First-principles data

[TPSS] orthorhombic zirconium ruthenium phosphide, S substitutional on P, substitution level 1/8 (remark: doubtful: it includes the strain energy of another functional's geometry): substitution energy = 0.80 eV
[r2SCAN] monoclinic indium orthoniobate, (001)-oriented surface, 10.3 Å slab: calculated band gap = 3.14 eV